Calculations on a (010) slab of CoFe (about 10 Å thick ({110} on the underlying cubic axes)) with PBE yield a computed band gap of 0.00 eV.